First-principles data

Task: estimate the r²SCAN result for Pb5Mg2Se2Te5 [R3m] (+1% biaxial strain in the (0001) plane).
Answer: ΔE vs. the undeformed cell 1.335 meV/atom and mean in-plane normal stress in the tension-positive convention 0.701 GPa

Q: What does LDA give for CsCl-type IrAl (uniaxial [110] strain of +3%, laterally clamped)?
A: The ΔE vs. the undeformed cell is 15.28 meV/atom and the uniaxial stress σ (positive in tension) is 11.48 GPa.

Q: What does r²SCAN+rVV10 give for Zr2WTiTe8 [C2/m] (biaxial ε∥ = -4.5%, (100) plane) (remark: doubtful: two programs disagree under rev-vdW-DF2)?
A: The ΔE vs. the undeformed cell is 38.13 meV/atom.

Q: What does r²SCAN give for Ge6Se5Te [C2/m] (+1% uniaxial strain along [010])?
A: The ΔE vs. the undeformed cell is 0.555 meV/atom and the uniaxial stress σ (positive in tension) is 0.800 GPa.

Q: What does GGA-PBEsol give for a sheet of WMoS3Se (uniaxially strained in-plane by +2%, normal to a shortest lattice vector)?
A: The ΔE vs. the undeformed cell is 4.675 meV/atom and the σ2D (uniaxial, tensile positive) is 2.533 N/m.

Q: What does SevenNet-0 (machine-learned potential) give for Sn4S3Te [Amm2] (-0.8% biaxial strain in the (100) plane)?
A: The ΔE vs. the undeformed cell is 0.674 meV/atom and the mean in-plane normal stress in the tension-positive convention is -0.498 GPa.

Q: What does PET-OMat-S (machine-learned potential) give for Ti4Mo [I4/m] (+1.5% uniaxial deformation along [100])?
A: The ΔE vs. the undeformed cell is 0.990 meV/atom and the uniaxial stress σ (positive in tension) is 1.278 GPa.

Task: estimate the SevenNet-0 (machine-learned potential) result for ScZn3AlO6 [R3m] ((11-20) in-plane biaxial strain of -2.25%, no out-of-plane cell relaxation).
Answer: ΔE vs. the undeformed cell 13.28 meV/atom and mean in-plane normal stress in the tension-positive convention -8.482 GPa